Within revPBE, Mg₆LuSc in P-6m2, hexagonal is found to have a density of states within about 0.4 eV of the Fermi energy of 0.748 states/eV per atom.

Within DFT (r2SCAN), BaSrTiNbO₆ in Pmmm, orthorhombic is found to have a density of states within about 0.4 eV of the Fermi energy of 0.223 states/eV per atom.

TaW₂ in Fmmm, orthorhombic (biaxially strained by -1.2% in the (001) plane ({110} in cubic notation)) was studied in DFT (r2SCAN), where its density of states within about 0.4 eV of the Fermi energy equals 0.464 states/eV per atom.

The point defect B_C in Si₃CGe₂ in P3m1, trigonal (+2.25% biaxial strain in the (0001) plane (indexed on the ordered cell), 1 in 4) was studied in GFN1-xTB (tight binding), where its density of states within about 0.4 eV of the Fermi energy equals 0.157 states/eV per atom.